formula & space group & system & method & remark & isotropic ²⁷Al hyperfine coupling a [MHz] & axial ²⁷Al hyperfine coupling b (A∥ = a + 2b) [MHz] \\
\hline
aluminum nitride (AlN) & - & Y$_{Al}$–v$_{N}$ center, charge -1, spin 1, about Cs symmetry, nucleus: Al with 4 N at 1.86 to 1.90 Å, 5.32 Å from the atom with the most spin, mean of 2 alike & r2SCAN on HSE06 geometries & the ground state is unsure; the isotropic part lacks core polarization & 16.5 & 1.08 \\
alpha-Al2O3 & R-3c & C on O's site next to Y on Al's site, charge +3, spin 1/2, about C1 symmetry, nucleus: Al with 5 O at 1.83 to 1.99 Å and 1 C at 2.19 Å, 2.19 Å from the atom with the most spin & r2SCAN on HSE06 geometries & the isotropic part lacks core polarization & 3.19 & 4.48 \\